Simulation summary

Compound	Symmetry	Case	Functional	Result	expt.
TiTaRuAl	P4mm	-	PBEsol	atomic volume 15.6 A^3/atom	-
SnO2	-	sheet, +2% uniaxial strain in its plane, at right angles to a shortest lattice vector, other dimensions held	rSCAN	computed Eg (direct) 3.784 eV	-
Ta2N2PCl	Pc	-1% biaxial strain parallel to (010)	PET-MAD-S 1.6 (machine-learned potential)	ΔE vs. the undeformed cell 2.565 meV per atom; average in-plane stress (σxx + σyy)/2 (tensile > 0) -2.961 GPa	-
SiCO4	P6_3mc	-	SevenNet-0+D3(BJ) (machine-learned potential)	softest optical mode frequency at q = 0 (negative if unstable) -196.9 1/cm	-
CaCl2	Fm-3m	-	PBE0@PBE	computed Eg (direct) 7.175 eV	CaCl2 (Pnnm): band gap 10.5 eV (single crystal, XPS and quantum yield)
RbFeF4	P4/mmm	+3% biaxial strain parallel to (001)	PBEsol	ΔE vs. the undeformed cell 11.97 meV per atom; average in-plane stress (σxx + σyy)/2 (tensile > 0) 3.704 GPa	-
LiLaAg2	P4/mmm	-	PBEsol	Debye temperature derived from elastic moduli 194.3 K	-
GaSc4N5	R3m	-	PET-OMat-S (machine-learned potential)	arithmetic mean of the Voigt and Reuss shear moduli 48.53 GPa; aggregate Young's modulus Y (VRH) 130.4 GPa; elastic stiffness coefficient c11 223.3 GPa; elastic stiffness coefficient c12 99.16 GPa; elastic stiffness coefficient c13 91.53 GPa; elastic stiffness coefficient c33 242.6 GPa	-